hexagonal Ni5Pd in #187, (11-20) face, 5.1 Å film
functional: MACE-MPA-0 (machine-learned potential)
surface energy per unit area: 2.06 J/m2

tetragonal Ir2Rh in #139, (101) face, 10.5 Å film
functional: rSCAN
remark: doubtful: it includes the strain energy of another functional's geometry
surface energy per unit area: 2.78 J/m2

La2FePdO6 in R-3, (11-20) surface, 11.3 Å film
functional: DFT-PBEsol
remark: not the ground state
surface energy per unit area: 0.73 J/m2

tetragonal AuCuGe2Sr in #119, (100) face, 4.3 Å film
functional: hybrid DFT (HSE06)
remark: doubtful: it includes the strain energy of another functional's geometry
surface energy per unit area: 0.87 J/m2